DFT-r2SCAN gives substitutional Mg on the In site in AlGa2InP4 in Pmm2, orthorhombic (1-in-4 replacement) a unit-cell edge length a of 3.926 Å, a b-axis lattice constant of 3.888 Å, a length of lattice vector c of 11.27 Å, an average nearest-neighbor distance at the 4-coordinate dopant site of 2.500 Å and a change in average atomic volume of -0.478 %.
DFT-r2SCAN predicts that NiAl6 in R-3 has a unit-cell edge length a of 7.284 Å, a length of lattice vector c of 6.713 Å, a crystallographic density D_x of 3.562 g/cm^3, a ⟨d_NN⟩ of 2.662 Å and a mean separation ⟨d⟩ between nickel and its 12 closest neighbors of 2.726 Å.